* Ti(N(CH3)2)2(HCl)(NH2) adsorbed on N/Ti-terminated TiN(100): rev-vdW-DF2 (remark: some starts fell apart, so it may be short-lived) shortest Ti-N distance (adsorbate Ti, surface N) 1.95 angstrom, shortest Ti-Ti bond length at the adsorbate/surface interface 2.90 angstrom, shortest N-Ti distance (adsorbate N, surface Ti) 2.20 angstrom, d_max(Ti-N) within the adsorbate 2.17 angstrom, d_max(C-N) within the adsorbate 1.47 angstrom, Ti–Cl bond distance in the adsorbate 2.77 angstrom